Computed values

r²SCAN+D3(BJ) gives C4H8Cl2N8Zn (P21/c) (at 1.5 GPa) (remark: doubtful) a hole mass (harmonic mean over directions) of 6.291 m_e. MVS predicts that KNbO3 (Pm-3m) (at 16 GPa) (remark: doubtful) has a hole mass (harmonic mean over directions) of 1.360 m_e. LDA predicts that ordered PbZr0.5Ti0.5O3 (Pmm2, #25) (remark: doubtful) has a hole mass (harmonic mean over directions) of 0.512 m_e. WC gives AgScSeTe (R3m, #160) (remark: doubtful: the gap is so narrow that the bands may be inverted) a hole mass (harmonic mean over directions) of 0.183 m_e. LDA gives Rb2Pt3S4 (Fmmm, #69) ((001)-plane biaxial strain: -2%) (remark: doubtful) a hole mass (harmonic mean over directions) of 0.858 m_e. mBEEF predicts that Pb2MgSbAs (Cmc2_1, #36) (remark: doubtful) has a hole mass (harmonic mean over directions) of 0.133 m_e. HSE06 predicts that KVCl6 (F-43m, #216) (+2% uniaxial strain parallel to [111]) (remark: doubtful) has a hole mass (harmonic mean over directions) of 1.901 m_e. r²SCAN+D3(BJ) gives C8H12O4 (P-1, #2) (remark: doubtful) a hole mass (harmonic mean over directions) of 2.446 m_e. rVV10 predicts that C2H2N6O4 (P2_1/c, #14) (remark: doubtful) has a hole mass (harmonic mean over directions) of 6.287 m_e. r²SCAN+D3(BJ) gives fcc argon (3 GPa) (remark: doubtful) a hole mass (harmonic mean over directions) of 1.682 m_e. PBEsol gives cobalt pyrophosphate (P2_1/c, #14) (remark: doubtful: the gap is so narrow that the bands may be inverted) a hole mass (harmonic mean over directions) of 8.405 m_e. r2SCAN predicts that Na2PtS2 (Immm) (+1.6% uniaxial strain along [010], other dimensions held) has a hole mass (harmonic mean over directions) of 1.155 m_e, an energy relative to the unstrained cell of 1.235 meV/atom and a uniaxial stress, positive in tension of 1.333 GPa.